Simulation summary

GaN, Bi(Ga) defect, defect charge of +2
functional: DFT-HSE06
remark: from a small supercell, whose images affect the defect strongly
distance from Bi to N (the 3 nearest N): 2.08 Å
stretching force constant between Bi and N (the 3 nearest N): 14.5 eV/Å²
distance from Bi to N (the 4th nearest N): 2.10 Å
stretching force constant between Bi and N (the 4th nearest N): 13.3 eV/Å²